First-principles data

Calculations on a Ga atom (with a share of the trapped electrons; neighbours O at 1.85, 1.90 and 1.93 Å; nearest metal In at 2.91 Å; 3.12 Å from the defect) at an O vacancy holding one H (charge -1; as H on metal; the missing O was bonded to 2 In and 1 Ga; nearest metals In at 1.9 Å, In at 2.5 Å, Ga at 3.1 Å, Ga at 3.7 Å and Ga at 3.8 Å) in amorphous-phase InGaZnO₄ with r2SCAN meta-GGA (remark: a learned potential made the glass; it may ionize in a larger cell; metals trap two of the electrons, and in HSE06 such forms are almost never as stable as charge +1) yield a gain of s electrons in the atom's sphere (relative to the same atom without the defect) of 0.13.
Calculations on a Zn atom (with a share of the trapped electrons; neighbours O at 2.03, 2.03 and 2.05 Å; nearest metal Zn at 2.49 Å; 2.82 Å from the defect) at an O vacancy holding one H (charge -1; as H on metal; the missing O was bonded to 1 In and 2 Zn; nearest metals Zn at 1.8 Å, In at 2.1 Å, Zn at 2.8 Å, Zn at 2.8 Å and Zn at 3.0 Å) in In-Ga-Zn oxide (amorphous, 1:3:6 metal atomic ratio) with r2SCAN meta-GGA (remark: a learned potential made the glass; it may ionize in a larger cell; metals trap two of the electrons, and in HSE06 such forms are almost never as stable as charge +1) yield a gain of s electrons in the atom's sphere (relative to the same atom without the defect) of 0.08.
Calculations on a Ga atom (with a share of the trapped electrons; neighbours O at 1.86, 1.88 and 1.93 Å; nearest metal Zn at 2.65 Å; 1.47 Å from the defect) at an O vacancy (charge 0; the missing O was bonded to 1 Ga and 2 Zn; nearest metals Ga at 1.5 Å, Zn at 1.7 Å, Zn at 1.7 Å, Zn at 3.4 Å and Zn at 3.4 Å) in In-Ga-Zn oxide (amorphous, 1:1:4 metal atomic ratio) with r2SCAN meta-GGA (remark: a learned potential made the glass) yield a gain of s electrons in the atom's sphere (relative to the same atom without the defect) of 0.07.
With r2SCAN meta-GGA, we obtain for an In atom (with a share of the trapped electrons; neighbours O at 2.12, 2.16, 2.25, 2.25 and 2.26 Å; nearest metal In at 2.82 Å; 2.38 Å from the defect) at an O vacancy holding one H (charge -1; as H on metal; the missing O was bonded to 3 In and 1 Zn; nearest metals Zn at 1.7 Å, In at 2.1 Å, In at 2.4 Å, In at 2.5 Å and In at 3.5 Å) in amorphous In-Ga-Zn oxide (In:Ga:Zn = 3:1:2) (remark: a learned potential made the glass; it may ionize in a larger cell; metals trap two of the electrons, and in HSE06 such forms are almost never as stable as charge +1) a gain of s electrons in the atom's sphere (relative to the same atom without the defect) of 0.07.
Calculations on an In atom (with a share of the trapped electrons; neighbours O at 2.19, 2.22, 2.23 and 2.42 Å; nearest metal Zn at 2.85 Å; 3.47 Å from the defect) at an O vacancy holding one H (charge -1; as H on metal; the missing O was bonded to 1 In, 1 Ga and 2 Zn; nearest metals Zn at 2.0 Å, Ga at 2.0 Å, In at 2.1 Å, Zn at 2.3 Å and Zn at 3.4 Å) in In-Ga-Zn oxide (amorphous, 1:1:2 metal atomic ratio) with r2SCAN meta-GGA (remark: a learned potential made the glass; it may ionize in a larger cell; metals trap two of the electrons, and in HSE06 such forms are almost never as stable as charge +1) yield a gain of s electrons in the atom's sphere (relative to the same atom without the defect) of 0.11.
With r2SCAN meta-GGA, we obtain for a Ga atom (with a share of the trapped electrons; neighbours O at 1.88, 1.91 and 1.91 Å; nearest metal In at 2.60 Å; 4.47 Å from the defect) at interstitial H (charge -1; as a hydroxyl; nearest metals Zn at 2.4 Å, In at 2.7 Å, Ga at 2.7 Å, Zn at 2.7 Å and In at 2.8 Å) in In-Ga-Zn oxide (amorphous, 1:3:2 metal atomic ratio) (remark: a learned potential made the glass; metals trap two of the electrons, and in HSE06 such forms are almost never as stable as charge +1; includes a lasting rearrangement of the glass) a gain of s electrons in the atom's sphere (relative to the same atom without the defect) of 0.11.
With r2SCAN meta-GGA, we obtain for a Ga atom (with a share of the trapped electrons; neighbours O at 1.84, 1.84 and 1.89 Å; nearest metal In at 2.59 Å; 1.61 Å from the defect) at an O vacancy (charge 0; the missing O was bonded to 1 In, 1 Ga and 1 Zn; nearest metals Ga at 1.6 Å, Zn at 1.8 Å, In at 2.0 Å, Zn at 3.4 Å and Ga at 3.5 Å) in In-Ga-Zn oxide (amorphous, 1:2:1 metal atomic ratio) (remark: a learned potential made the glass) a gain of s electrons in the atom's sphere (relative to the same atom without the defect) of 0.06.
With r2SCAN meta-GGA, we obtain for an In atom (with a share of the trapped electrons; neighbours O at 2.08, 2.23, 2.24 and 2.28 Å; nearest metal In at 2.78 Å; 2.01 Å from the defect) at an O vacancy holding one H (charge -1; as H on metal; the missing O was bonded to 3 In and 1 Zn; nearest metals In at 2.0 Å, In at 2.1 Å, Zn at 2.3 Å, In at 2.5 Å and Zn at 3.3 Å) in amorphous In-Ga-Zn oxide (In:Ga:Zn = 2:1:1) (remark: a learned potential made the glass; it may ionize in a larger cell; metals trap two of the electrons, and in HSE06 such forms are almost never as stable as charge +1; includes a lasting rearrangement of the glass) a gain of s electrons in the atom's sphere (relative to the same atom without the defect) of 0.12.
With r2SCAN meta-GGA, we obtain for a Zn atom (with a share of the trapped electrons; neighbours O at 1.97, 1.97 and 2.07 Å; nearest metal Zn at 2.52 Å; 2.16 Å from the defect) at interstitial H (charge -1; as a hydroxyl; nearest metals Zn at 2.2 Å, Zn at 2.4 Å, Zn at 2.4 Å, Zn at 2.4 Å and Zn at 2.4 Å) in amorphous In-Zn oxide (In:Zn = 1:3) (remark: a learned potential made the glass; it may ionize in a larger cell; metals trap two of the electrons, and in HSE06 such forms are almost never as stable as charge +1) a gain of s electrons in the atom's sphere (relative to the same atom without the defect) of 0.08.
With r2SCAN meta-GGA, we obtain for a Ga atom (with a share of the trapped electrons; neighbours O at 1.99, 2.02, 2.13 and 2.26 Å; nearest metal Ga at 2.45 Å; 1.45 Å from the defect) at an O vacancy (charge 0; the missing O was bonded to 3 Ga; nearest metals Ga at 1.4 Å, Ga at 1.5 Å, Ga at 2.3 Å, Ga at 3.2 Å and Ga at 3.6 Å) in amorphous-phase Ga₂O₃ (remark: a learned potential made the glass) a gain of s electrons in the atom's sphere (relative to the same atom without the defect) of 0.17.